Simulation summary

We ran r²SCAN on Y on Sn's site next to interstitial H in α-SnO in P4/nmm (charge 0, atom: Y with 1 H at 2.06 Å and 4 O at 2.22 to 2.23 Å, part of the defect) and found that its Bader charge of Y (ground state) is 2.10 e. We ran RPBE on a single adatom of Mn at a step of type A (square microfacet) on Ni(111) and found that its distance to the nearest Ni atom (at the step's foot) is 2.47 Å, its Bader charge (at the step's foot) is 0.55 e and its magnitude of its Hirshfeld spin moment (at the step's foot) is 4.17 μB. We ran r²SCAN on Pt at the Mo Σ3 (111) symmetric tilt GB with [1-10] tilt axis (bcc) (solute at the most compressed Mo site of the GB, 1 atom per 0.69 nm²) (remark: this method missed its lab check) and found that its segregation energy from a substitutional site in bulk Mo (negative if bound) is -1.42 eV. When a single adatom of Zr at a step of type A (square microfacet) on Ti(0001) is calculated with transition-state theory on r²SCAN+rVV10 with PBEsol's prefactor (remark: this method missed its lab check on barriers), the rate per path of descending the step by a hop (25 °C) is 2.3e-12 s⁻¹, the rate per path of descending the step by a hop (100 °C) is 1.4e-07 s⁻¹, the rate per path of descending the step by a hop (250 °C) is 0.039 s⁻¹ and the rate per path of descending the step by a hop (400 °C) is 41 s⁻¹. When a Ga vacancy paired with a Te substitutional on P ($\mathrm{V_{Ga}}$–$\mathrm{Te_{P}}$) in zinc blende gallium phosphide in No. 216 (charge +1, spin 3/2, about C3v symmetry, nucleus: P with 4 Ga at 2.36 Å, 3.79 Å from the atom with the most spin, mean of 6 alike) is calculated with DD-PBE0 on HSE06 geometries (remark: the ground state is unsure), the net spin on the atom (in its Voronoi cell) is 0.048 electrons. When the reaction CuCl* → Cu* + Cl* on Al-terminated θ-CuAl2(001) precovered with 19.2 H per nm² (1.46 nm² cell) is calculated with RPBE//rev-vdW-DF2 (remark: the barrier may be too high, as the path starts above the reactants' lowest state; the saddle has no imaginary mode on a rigid slab; the surface itself rearranges; the layer rearranges into a higher form than its reference, and a lower one may exist; the saddle is mainly another motion than the bond's breaking), the activation barrier from the adsorbed reactant is 0.83 eV and the energy of the transition state relative to the gas-phase reactant is -1.96 eV. We ran r²SCAN+rVV10 on the reaction In(CH3)2* → InCH3* + CH3* (decomposition of an adsorbed fragment; the group's CH3 moves to a surface In atom that is three or more bonds from its site, and its In atom bonds to a surface N atom that is two bonds from its site) at two bonded surface atoms (In-H and N-In(CH3)2) on otherwise bare InN(10-10) (cell cross-section 1.61 nm² parallel to the surface) (remark: this method missed its lab check on barriers; the surface rearranged as it relaxed) and found that its activation barrier (from the start of the path) is 0.18 eV and its reverse barrier is 0.34 eV. We ran r²SCAN+rVV10 on the etch step *NH2 + *NH → *N + NH3(g) (NH3 forming from NH2 and a neighbouring NH; once the site has reacted with 3 HCl) on clean ZrN(100) surface (simulation cell with a 1.36 nm² cross-section parallel to the surface) (remark: not checked against measurements; a higher saddle may lie on the way; its electronic state is in doubt; the initial surface may have a lower form; the saddle covers only a later part of the step; the saddle covers only part of the step) and found that its reverse barrier (from the adsorbed products) is 1.22 eV. When one adsorbed Cr atom on the bare (10-10) surface of AlN is calculated with r²SCAN+rVV10 (remark: this method missed its lab check on metal adatoms), the adsorption energy from the free atom (negative if bound) is -1.916 eV. When Pd_4 on fully CH$_{3}$-terminated Si(111) (one CH$_{3}$ on each top Si atom) (no reaction with the surface) is calculated with GGA-PBEsol (remark: the same calculation in r2SCAN+rVV10 missed its lab check; an atom lies within the surface; the lowest form lies wholly beneath the top layer; the two forms lie at unlike depths, so it's no preference of shape; the flat form isn't level), the energy of the heaped or upright form less the flat-lying form is 7.88 eV. When an ordered monolayer of the silanetriol C7H10O3Si (O-H* + R-Si(OH)3 → O-Si(OH)2R* + H2O, R = benzyl) on β-Si$_{3}$N$_{4}$(0001) surface with 6.0 OH/nm² and 6.0 NH/nm² (grafting density 2 molecules/nm², 1 per simulation cell) is calculated with optB88-vdW on rev-vdW-DF2 geometries (remark: not checked against measurements; the silanes aren't cross-linked; the uncoated surface has a lower, rebuilt form), the reaction energy per molecule (from the uncoated surface and the gas, negative if favourable) is -1.18 eV. When the recoil ejection of GeF from the surface of initially bare Ge(100), with buckled dimers (p(2×2)), then modified (added F: 1.6 per nm²) (kick along the outward normal to the group GeF as a whole, which has 3 Ge-Ge bonds to the surface and whose Ge lies 1.68 Å below the highest atom, 1.28 nm² cell at 0 K) is calculated with r²SCAN (remark: Bader's method divides the host's own bonds unreliably), the Bader charge of the kicked Ge (before the kick) is 0.63 e and the mean Bader charge of the Ge bonded to it (before the kick) is 0.15 e.